Simulation summary

With ωB97X-D3(BJ), we obtain for a ligand-exchange intermediate for AlF3(g) + Al(CH3)2Cl(g) → AlClF2(g) + Al(CH3)2F(g) (spin multiplicity 1, containing both the breaking and the forming bonds) an entropy at 298 K and 1 bar relative to the separated reactants of -171.3 J/(mol K) and a total Hirshfeld charge on the first reactant's atoms of -0.15 e.

Calculations on interstitial Ru in a-SiN:H with 20 at.% H (charge state -1, ground-state site in each structural model, averaged over models) with r²SCAN (remark: this method missed its lab check; the glass is a bond-switching model) yield a distance from Ru to its nearest atom of 1.64 Å.